| crystal | case | theory | remark | log10 of the probability of reaction per impinging gas molecule at 300 °C, provided the layer does not block it |
|---|---|---|---|---|
| loss of one H atom from adsorbed CH3CH2OH to the Mo(110) surface, leaving CH3CH2O* and H*, at a CO precoverage of 10.7 per nm² | 1.12 nm² surface supercell | harmonic transition-state theory on r2SCAN+rVV10//rev-vdW-DF2 | the same calculation in rev-vdW-DF2 missed its lab check on clean surfaces' barriers; any barrier to entering the layer is left out | -1.4 |